DFT results

- Ag2Cl6RbTl (space group R3): r²SCAN+rVV10 energy above hull 42 meV/atom, cohesive energy 2.84 eV/atom, density 4.47 g/cm³, formation energy with spin-orbit coupling -1.089 eV/atom
- Sr2ErCu2GaO7 (space group Ima2): r²SCAN+U electrons per atom (filled shells, Ga 4p) 0.8, band centre from the valence band top (filled shells, Ga 4p) -3.27 eV, electrons per atom (filled shells, O 2p) 5.1, band centre from the valence band top (filled shells, O 2p) -2.53 eV